DFT results

With r2SCAN-D4/SMD//B3LYP-D4, we obtain for the aqueous cleavage of the Ga-O bond of Ga(OH)2(H2O)-OZn(OH)(H2O)2 (a cluster model of an oxide of In, Ga, Zn or Sn, such as IGZO or ITO) by F⁻ (microsolvated by 3 extra waters, 1 mol/L etchant, metal binds the entering ligand first) (remark: this method missed its lab check; includes the metal's uptake of water; the metal may hold too few waters; forms with a further bridge, which can be much lower, were left out) a ΔG(separated reactants → reactant complex) at 25 °C of -9.3 kJ/mol, a free energy of the Ga–F bond-forming transition state TS1 relative to the isolated reactants at 25 °C of 14.8 kJ/mol, a Gibbs free energy of the intermediate (bond intact, new non-water ligand on the metal) relative to the separated reactants at 25 °C of -10.9 kJ/mol, a Gibbs free energy of TS2 (Ga–O bond cleavage) relative to the separated reactants at 25 °C of 15.0 kJ/mol and a Gibbs free energy of the product complex relative to the separated reactants at 25 °C of 8.0 kJ/mol.

Calculations on Si-N bond breaking by F⁻(aq) in SiCN modeled as a Si(OH)₃-NHSi(CH₃)₃ cluster (associative attack at 1 molar etchant, with 3 more water molecules included explicitly) with r2SCAN-D4/SMD//B3LYP-D4 (remark: this method missed its lab check) yield a ΔG(separated reactants → reactant complex) at 25 °C of 5.2 kJ/mol, a relative free energy ΔG of the adduct IM1 at 25 °C (separated reactants taken as zero) of 37.9 kJ/mol, a G(TS2) − G(separated reactants) for H transfer at 25 °C of 53.1 kJ/mol, a Gibbs energy ΔG of the 2nd intermediate (addition complex) relative to the infinitely separated reactants at 25 °C of 42.7 kJ/mol, a Gibbs free energy of TS3 (H transfer) relative to the separated reactants at 25 °C of 39.3 kJ/mol and a Gibbs free energy of the third intermediate (adduct) relative to the separated reactants at 25 °C of 32.4 kJ/mol.

With PBE0-D3(BJ)/SMD//B3LYP-D4, we obtain for the Si-N bond-breaking reaction in wet etching of silicon nitride by aqueous F⁻ (cluster model Si(NHSiH₃)₃-NH₂) (associative attack at 1 molar etchant, with 3 more water molecules included explicitly) (remark: this method missed its lab check) a ΔG(separated reactants → reactant complex) at 25 °C of 24.7 kJ/mol, a free energy of the Si–F bond-forming transition state TS1 relative to the isolated reactants at 25 °C of 56.5 kJ/mol, a relative free energy ΔG of the adduct IM1 at 25 °C (separated reactants taken as zero) of 46.7 kJ/mol, a Gibbs energy ΔG of the 2nd intermediate (addition complex) relative to the infinitely separated reactants at 25 °C of 37.0 kJ/mol, a G_rel of the 3rd TS (Si-N bond-breaking step, T = 25 °C, zero at isolated reactants) of 65.2 kJ/mol and a Gibbs free energy of the product complex relative to the separated reactants at 25 °C of -6.7 kJ/mol.

Calculations on the breaking of the In-O bond in a cluster model of In₂O₃, In(OH)₂(H₂O)-OIn(OH)₂(H₂O), on reaction with HF₂⁻ in the aqueous phase (microsolvated by 3 extra waters, 1 mol/L etchant, metal binds the entering ligand first) with PBE0-D3(BJ)/SMD//B3LYP-D4 (remark: this method missed its lab check; includes the metal's uptake of water; the metal may hold too few waters; forms with a further bridge, which can be much lower, were left out) yield a ΔG(separated reactants → reactant complex) at 25 °C of -26.5 kJ/mol, a free energy of the In–F bond-forming transition state TS1 relative to the isolated reactants at 25 °C of -18.9 kJ/mol, a G_rel of the 1st intermediate (intact bond, new metal-bound group other than H2O, T = 25 °C, referenced to separated reactants) of -52.5 kJ/mol, a Gibbs free energy change ΔG on going from the separated reactants to the second TS (In–F bond formation) at 25 °C of -32.3 kJ/mol, a second-intermediate free energy referenced to the free reactants (bond not yet broken, entering group other than water bonded to the metal, 25 °C) of -66.1 kJ/mol and a G_rel of the 3rd TS (In-O bond-breaking step, T = 25 °C, zero at isolated reactants) of -37.4 kJ/mol.

With ωB97M-V/SMD//B3LYP-D4, we obtain for Si-H bond cleavage in Si(OSiH₃)₃-H (cluster model of Si native oxide) by aqueous OH⁻ (associative attack at 1 molar etchant, with 3 more water molecules included explicitly) (remark: this method missed its lab check) a ΔG(separated reactants → reactant complex) at 25 °C of 38.3 kJ/mol, a Gibbs free energy difference ΔG at 25 °C of transition state 1 (Si-O formation accompanied by H transfer) with respect to the sum of the isolated reactants of 41.0 kJ/mol, a relative free energy ΔG of the adduct IM1 at 25 °C (separated reactants taken as zero) of 1.1 kJ/mol, a Gibbs free energy of TS2 (Si–H bond cleavage) relative to the separated reactants at 25 °C of 46.2 kJ/mol, a ΔG(IM2) relative to isolated reactants (bond cleaved, new group on central atom, T = 25 °C) of 23.8 kJ/mol and a free energy of the third transition state (2 hydrogen transfers) relative to the isolated reactants at 25 °C of 29.2 kJ/mol.

Calculations on the aqueous-phase oxidation of Si(OH)F₂-SiH₃ (a model cluster for silicon) by HO₂⁻ at the Si-Si bond (1 M etchant, +3 explicit H2O, multi-step oxidation) with ωB97M-V/C-PCM//B3LYP-D4 (remark: this method missed its lab check) yield a ΔG(separated reactants → reactant complex) at 25 °C of -35.7 kJ/mol, a ΔG‡(TS1) relative to separated reactants (Si–O formation + 2 H transfers, 25 °C) of -1.4 kJ/mol, a ΔG(separated reactants → intermediate adduct) at 25 °C of -46.8 kJ/mol, a TS2 free energy relative to the sum of the isolated reactants (Si-O forms as Si-Si and O-O break with H transfer, T = 25 °C) of -16.7 kJ/mol and a Gibbs free energy of the product complex relative to the separated reactants at 25 °C of -597.8 kJ/mol.

With r2SCAN-D4/SMD//B3LYP-D4, we obtain for H₃PO₄-mediated hydrolytic cleavage of the Si–Si bond of the silicon model cluster Si(SiH₃)F₂-SiH₃ in water (associative attack at 1 molar etchant, with 3 more water molecules included explicitly) (remark: this method missed its lab check) a ΔG(separated reactants → reactant complex) at 25 °C of 16.5 kJ/mol, a Gibbs free energy difference ΔG at 25 °C of transition state 1 (Si-O formation accompanied by H transfer) with respect to the sum of the isolated reactants of 50.6 kJ/mol, a ΔG(separated reactants → intermediate adduct) at 25 °C of 33.1 kJ/mol, a free energy of the second transition state (Si–Si bond breaking, 2 hydrogen transfers) with respect to the isolated reactants at 25 °C of 80.8 kJ/mol and a Gibbs free energy of the product complex relative to the separated reactants at 25 °C of -92.7 kJ/mol.

Calculations on the Ge-H cleavage reaction between the HF₂⁻ anion and SiGe in aqueous media (cluster model: GeH(SiH₃)(OH)-H) (associative attack at 1 molar etchant, with 3 more water molecules included explicitly) with LC-ωPBE-D3(BJ)/SMD//B3LYP-D4 (remark: this method missed its lab check) yield a ΔG(separated reactants → reactant complex) at 25 °C of 24.4 kJ/mol, a ΔG‡(TS1) relative to separated reactants (Ge–F formation + 2 H transfers, 25 °C) of 47.6 kJ/mol, a ΔG(separated reactants → intermediate adduct) at 25 °C of 37.5 kJ/mol, a ΔG_TS2 (Ge-H breaking + H transfer, T = 25 °C, relative to the free reactants) of 124.4 kJ/mol and a Gibbs free energy of the product complex relative to the separated reactants at 25 °C of 2.4 kJ/mol.

With r2SCAN-D4/SMD//B3LYP-D4, we obtain for the aqueous cleavage of the In-O bond of In(OH)2(H2O)-OSn(OH)3 (a cluster model of an oxide of In, Ga, Zn or Sn, such as IGZO or ITO) by HF2⁻ (microsolvated by 3 extra waters, 1 mol/L etchant, metal binds the entering ligand first) (remark: this method missed its lab check; includes the metal's uptake of water; the metal may hold too few waters; forms with a further bridge, which can be much lower, were left out) a ΔG(separated reactants → reactant complex) at 25 °C of -85.9 kJ/mol, a free energy of the In–F bond-forming transition state TS1 relative to the isolated reactants at 25 °C of -59.4 kJ/mol, a G_rel of the 1st intermediate (intact bond, new metal-bound group other than H2O, T = 25 °C, referenced to separated reactants) of -116.9 kJ/mol, a Gibbs free energy change ΔG on going from the separated reactants to the second TS (In–F bond formation) at 25 °C of -86.9 kJ/mol, a second-intermediate free energy referenced to the free reactants (bond not yet broken, entering group other than water bonded to the metal, 25 °C) of -119.6 kJ/mol and a Gibbs free energy of the product complex relative to the separated reactants at 25 °C of -91.3 kJ/mol.

With PBE0-D3(BJ)/SMD//B3LYP-D4, we obtain for the aqueous cleavage of the Si-N bond of Si(OH)2-NH in the ring Si(OH)2NH(SiH2NH)3 (a cluster model of silicon nitride) by HF with H3O⁺ (associative route in 1 M pre-associated etchant with 3 extra explicit solvent waters) (remark: this method missed its lab check) a ΔG(separated reactants → reactant complex) at 25 °C of 5.5 kJ/mol, a Gibbs free energy difference ΔG at 25 °C of transition state 1 (Si-F formation accompanied by H transfer) with respect to the sum of the isolated reactants of 27.3 kJ/mol, a ΔG(separated reactants → intermediate adduct) at 25 °C of -6.1 kJ/mol, a Gibbs free energy of TS2 (Si–N bond cleavage) relative to the separated reactants at 25 °C of 3.3 kJ/mol and a Gibbs free energy of the product complex relative to the separated reactants at 25 °C of -70.2 kJ/mol.

With ωB97M-V/C-PCM//B3LYP-D4, we obtain for the aqueous-phase hydrolysis of the Ga-As linkage by H₃O⁺ in the Ga(OH)₂(H₂O)-AsH₂ cluster representing GaAs (no further explicit waters, etchant at 1 mol/L, hydrolysis) (remark: this method missed its lab check; includes the metal's uptake of water; the metal may hold too few waters; with so few waters the separated reactants lie too high, so the etchant seems too reactive) a ΔG(separated reactants → reactant complex) at 25 °C of -78.2 kJ/mol, a ΔG(TS1) vs. separated reactants (H transfer, 25 °C) of 13.0 kJ/mol, a ΔG(intermediate) vs. separated reactants (bond intact, no new ligand on the metal except H2O, 25 °C) of -32.9 kJ/mol, a Gibbs free energy of TS2 (Ga–As bond cleavage) relative to the separated reactants at 25 °C of -31.7 kJ/mol and a Gibbs free energy of the product complex relative to the separated reactants at 25 °C of -31.4 kJ/mol.

With LC-ωPBE-D3(BJ)/SMD//B3LYP-D4, we obtain for silicon nitride Si-N scission by OH⁻ with N(CH₃)₄⁺ (aqueous, cluster model Si(NHSiH₃)₃-NH₂) (associative route in 1 M pre-associated etchant with 3 extra explicit solvent waters) (remark: this method missed its lab check) a ΔG(separated reactants → reactant complex) at 25 °C of 23.7 kJ/mol, a free energy of the Si–O bond-forming transition state TS1 relative to the isolated reactants at 25 °C of 50.9 kJ/mol, a relative free energy ΔG of the adduct IM1 at 25 °C (separated reactants taken as zero) of 21.2 kJ/mol, a G(TS2) − G(separated reactants) for H transfer at 25 °C of 38.1 kJ/mol, a Gibbs energy ΔG of the 2nd intermediate (addition complex) relative to the infinitely separated reactants at 25 °C of 9.0 kJ/mol and a G_rel of the 3rd TS (Si-N bond-breaking step, T = 25 °C, zero at isolated reactants) of 11.9 kJ/mol.

With r2SCAN-D4/SMD//B3LYP-D4, we obtain for the aqueous cleavage of the Si-Sb bond of SiH2(OH)-SbH2 (a cluster model of antimony-doped silicon) by HF2⁻ (3 further explicit waters, etchant at 1 mol/L, associative path) (remark: this method missed its lab check) a ΔG(separated reactants → reactant complex) at 25 °C of 10.6 kJ/mol, a relative free energy ΔG of the adduct IM1 at 25 °C (separated reactants taken as zero) of 31.5 kJ/mol, a ΔG(IM2) relative to isolated reactants (bond cleaved, new group on central atom, T = 25 °C) of 8.3 kJ/mol, a Gibbs free energy of TS3 (H transfer) relative to the separated reactants at 25 °C of 14.7 kJ/mol and a Gibbs free energy of the product complex relative to the separated reactants at 25 °C of -71.4 kJ/mol.

With ωB97M-V/C-PCM//B3LYP-D4, we obtain for the breaking of the Si-O bond in a cluster model of SiO₂, Si(OH)₃-OSi(OH)₃, on reaction with HF₂⁻ in the aqueous phase (associative attack at 1 molar etchant, with 2 more water molecules included explicitly) (remark: this method missed its lab check) a ΔG(separated reactants → reactant complex) at 25 °C of -11.9 kJ/mol, a free energy of the Si–F bond-forming transition state TS1 relative to the isolated reactants at 25 °C of 33.4 kJ/mol, a ΔG(separated reactants → intermediate adduct) at 25 °C of 15.0 kJ/mol, a free energy of the second transition state (Si–O bond breaking and hydrogen transfer) with respect to the isolated reactants at 25 °C of 24.3 kJ/mol and a Gibbs free energy of the product complex relative to the separated reactants at 25 °C of -5.0 kJ/mol.

With LC-ωPBE-D3(BJ)/SMD//B3LYP-D4, we obtain for the aqueous oxidation of the Si-C bond of Si(OSiH3)3-CH3 (a cluster model of a low-k organosilicate) by H2O2 with F⁻ (3 further explicit waters, etchant at 1 mol/L, its parts already together, multistep oxidation) (remark: this method missed its lab check) a ΔG(separated reactants → reactant complex) at 25 °C of 28.2 kJ/mol, a Gibbs free energy difference ΔG at 25 °C of transition state 1 (Si-O formation accompanied by H transfer) with respect to the sum of the isolated reactants of 79.2 kJ/mol, a ΔG(separated reactants → intermediate adduct) at 25 °C of 73.9 kJ/mol, a Gibbs energy of the second transition state relative to the separated reactants (C-O forms, Si-C breaks, O-O breaks and H transfer, 25 °C) of 178.8 kJ/mol and a Gibbs free energy of the product complex relative to the separated reactants at 25 °C of -307.9 kJ/mol.

Calculations on the aqueous cleavage of the Ge-H bond of GeH(GeH3)2-H (a cluster model of germanium) by HF2⁻ with NH4⁺ (adduct-free direct pathway, 1 M etchant as a preformed complex, 3 added explicit waters) with PBE0-D3(BJ)/SMD//B3LYP-D4 (remark: this method missed its lab check) yield a ΔG(separated reactants → reactant complex) at 25 °C of 23.0 kJ/mol, a Gibbs energy of the transition state relative to the separated reactants (2 Ge-F bonds form, Ge-H breaks and H transfer, 25 °C) of 130.8 kJ/mol and a Gibbs free energy of the product complex relative to the separated reactants at 25 °C of 37.3 kJ/mol.

Calculations on the aqueous oxidation of the Si-Si bond of SiH2(OH)-SiH3 (a cluster model of silicon) by peracetic acid (3 further explicit waters, etchant at 1 mol/L, multistep oxidation) with PBE0-D3(BJ)/SMD//B3LYP-D4 (remark: this method missed its lab check) yield a ΔG(separated reactants → reactant complex) at 25 °C of 15.8 kJ/mol, a ΔG(separated reactants → intermediate adduct) at 25 °C of 70.1 kJ/mol, a Gibbs energy at 25 °C of the 2nd TS (forming bond Si–O, breaking bonds Si–Si and O–O) minus that of the separated reactants of 74.0 kJ/mol and a Gibbs free energy of the product complex relative to the separated reactants at 25 °C of -499.6 kJ/mol.

With ωB97M-V/C-PCM//B3LYP-D4, we obtain for Si–Cl hydrolysis of SiCl(OH)₂-Cl (aqueous, HF-assisted) (associative attack at 1 molar etchant, with 3 more water molecules included explicitly) (remark: this method missed its lab check) a ΔG(separated reactants → reactant complex) at 25 °C of 16.0 kJ/mol, a free energy of the Si–O bond-forming transition state TS1 relative to the isolated reactants at 25 °C of 47.7 kJ/mol, a ΔG(separated reactants → intermediate adduct) at 25 °C of 30.5 kJ/mol, a free energy of the second transition state (Si–Cl bond breaking and 3 hydrogen transfers) with respect to the isolated reactants at 25 °C of 37.1 kJ/mol and a Gibbs free energy of the product complex relative to the separated reactants at 25 °C of -7.2 kJ/mol.

Calculations on NH₄⁺-assisted Si–O cleavage by aqueous HF₂⁻ in the Si(OSiH₃)₂F-OSiH₃ model of SiO₂ (associative route in 1 M pre-associated etchant with 3 extra explicit solvent waters) with ωB97M-V/C-PCM//B3LYP-D4 (remark: this method missed its lab check) yield a ΔG(separated reactants → reactant complex) at 25 °C of 39.1 kJ/mol, a free energy of the Si–F bond-forming transition state TS1 relative to the isolated reactants at 25 °C of 54.3 kJ/mol, a ΔG(separated reactants → intermediate adduct) at 25 °C of 16.4 kJ/mol, a free energy of the second transition state (Si–O bond breaking and hydrogen transfer) with respect to the isolated reactants at 25 °C of 60.7 kJ/mol and a Gibbs free energy of the product complex relative to the separated reactants at 25 °C of 12.3 kJ/mol.

With PBE0-D3(BJ)/SMD//B3LYP-D4, we obtain for the aqueous cleavage of the Si-Si bond of SiF-Si under the dimer of a nine-atom cage cut from Si(100) and capped with H (a cluster model of silicon) by F⁻ (associative attack at 1 molar etchant, with 3 more water molecules included explicitly) (remark: this method missed its lab check) a ΔG(separated reactants → reactant complex) at 25 °C of 36.0 kJ/mol, a relative free energy ΔG of the adduct IM1 at 25 °C (separated reactants taken as zero) of 24.7 kJ/mol, a ΔG(IM2) relative to isolated reactants (bond cleaved, new group on central atom, T = 25 °C) of 60.7 kJ/mol, a free energy of the third intermediate, with the bond cleaved and a new group attached to the centre, with respect to the isolated reactants at 25 °C of 70.1 kJ/mol, a fourth transition-state free energy with respect to infinitely separated reactants (hydrogen transfer, 25 °C) of 69.0 kJ/mol and a Gibbs free energy of the product complex relative to the separated reactants at 25 °C of -54.9 kJ/mol.

Calculations on the reaction of HF with the titanium silicate model compound Ti(OH)₃-OSi(OH)₃ to break the Ti–O bond under aqueous conditions (microsolvated by 3 extra waters, 1 mol/L etchant, metal binds the entering ligand first) with r2SCAN-D4/SMD//B3LYP-D4 (remark: this method missed its lab check; includes the metal's uptake of water; the metal may hold too few waters; forms with a further bridge, which can be much lower, were left out) yield a ΔG(separated reactants → reactant complex) at 25 °C of -0.4 kJ/mol, a Gibbs free energy difference ΔG at 25 °C of transition state 1 (Ti-F formation accompanied by H transfer) with respect to the sum of the isolated reactants of 10.0 kJ/mol, a G_rel of the 1st intermediate (intact bond, new metal-bound group other than H2O, T = 25 °C, referenced to separated reactants) of -36.8 kJ/mol, a G(TS2) − G(separated reactants) for H transfer at 25 °C of -6.3 kJ/mol, a second-intermediate free energy referenced to the free reactants (bond not yet broken, entering group other than water bonded to the metal, 25 °C) of -4.3 kJ/mol and a G_rel of the 3rd TS (Ti-O bond-breaking step, T = 25 °C, zero at isolated reactants) of -1.9 kJ/mol.

Calculations on aqueous-phase acidic hydrolysis of the silicon–nitrogen bond by H₃O⁺ in silicon nitride modeled as the Si(NH₂)(OH)₂-NHSiH₃ cluster (associative attack at 1 molar etchant, with 3 more water molecules included explicitly) with DLPNO-CCSD(T)/CBS//B3LYP-D4 plus ωB97M-V/SMD solvation (remark: this method missed its lab check) yield a ΔG(separated reactants → reactant complex) at 25 °C of -12.5 kJ/mol, a free energy of the Si–O bond-forming transition state TS1 relative to the isolated reactants at 25 °C of 6.6 kJ/mol, a relative free energy ΔG of the adduct IM1 at 25 °C (separated reactants taken as zero) of -5.5 kJ/mol, a Gibbs energy ΔG of the 2nd intermediate (addition complex) relative to the infinitely separated reactants at 25 °C of 10.3 kJ/mol, a Gibbs free energy of TS3 (H transfer) relative to the separated reactants at 25 °C of 11.8 kJ/mol and a Gibbs free energy of the third intermediate (adduct) relative to the separated reactants at 25 °C of -41.1 kJ/mol.

Calculations on the aqueous cleavage of the Ge-O bond of Ge(OH)3-OGe(OH)3 (a cluster model of GeO2) by water (3 further explicit waters, in pure water, associative path) with r2SCAN-D4/SMD//B3LYP-D4 (remark: this method missed its lab check) yield a ΔG(separated reactants → reactant complex) at 25 °C of -7.4 kJ/mol, a relative free energy ΔG of the adduct IM1 at 25 °C (separated reactants taken as zero) of 20.5 kJ/mol, a Gibbs energy ΔG of the 2nd intermediate (addition complex) relative to the infinitely separated reactants at 25 °C of 31.0 kJ/mol, a Gibbs free energy of the third intermediate (adduct) relative to the separated reactants at 25 °C of 20.7 kJ/mol, a TS4 Gibbs energy ΔG referenced to the separate reactants at 25 °C (Ge–O bond rupture) of 25.5 kJ/mol and a Gibbs free energy of the product complex relative to the separated reactants at 25 °C of 1.8 kJ/mol.

Calculations on Ti–O bond cleavage in Ti(OH)₂F-OTi(OH)₃ (a cluster model of TiO₂) by HCl in aqueous solution (pathway with the new ligand coordinating to the metal first, 3 additional explicit waters, preformed etchant complex at 1 mol/L) with ωB97M-V/SMD//B3LYP-D4 (remark: this method missed its lab check; includes the metal's uptake of water; the metal may hold too few waters; forms with a further bridge, which can be much lower, were left out) yield a ΔG(separated reactants → reactant complex) at 25 °C of -20.4 kJ/mol, a free energy of the Ti–Cl bond-forming transition state TS1 relative to the isolated reactants at 25 °C of 11.5 kJ/mol, a G_rel of the 1st intermediate (intact bond, new metal-bound group other than H2O, T = 25 °C, referenced to separated reactants) of -20.0 kJ/mol, a G(TS2) − G(separated reactants) for H transfer at 25 °C of 1.4 kJ/mol, a second-intermediate free energy referenced to the free reactants (bond not yet broken, entering group other than water bonded to the metal, 25 °C) of -1.8 kJ/mol and a G_rel of the 3rd TS (Ti-O bond-breaking step, T = 25 °C, zero at isolated reactants) of 4.6 kJ/mol.